DFT results

compound	space group	case	functional	remark	result
Ta$_4$Ni$_3$	Cmmm	neutral vacant tantalum site (VTa) (14-fold site), calculated in a cell of 28 atoms	GAM	-	mean density of states in a window of roughly ±0.4 eV centred on E$_F$ 0.978 states/eV per atom
BaCuSn$_3$	I4mm	(100) surface plane, slab thickness = 9.8 Å	vdW-DF2	-	WF 3.90 eV
Hf2TiSe6	P-31m	sheet, 1 layer	HSE06+D3	-	electron affinity χ 5.01 eV
La$_5$InAl$_4$	P4/mmm	lead substituting for aluminum (PbAl) (site 2 of 2), 1 out of 16	rMS-RPBEl	doubtful: it includes the strain energy of another functional's geometry	substitutional energy -0.43 eV
MgZnGa2Al2O8	Imm2	-	DD-RSH-CAM	-	calculated band gap 7.11 eV
Sn$_2$MnTe$_4$	C2/m	(100) surface plane, slab thickness = 13.5 Å	LDA	-	mean density of states in a window of roughly ±0.2 eV centred on E$_F$ 0.424 states/eV per atom; spin polarization around the Fermi energy 30.10 %; maximum local spin moment 3.499 μ_B
BaPdAs	P$\bar{6}$m2	(11$\bar{2}$0) surface plane, slab thickness = 6.5 Å	r2SCAN	-	mean nearest-neighbour (NN) spacing 2.741 Å; height difference between the highest and lowest nuclei in the film 4.470 Å; shortest nearest-neighbor distance 2.411 Å
RuS	P4/nmm	-	HSE06+D3(BJ)	-	calculated band gap 0.00 eV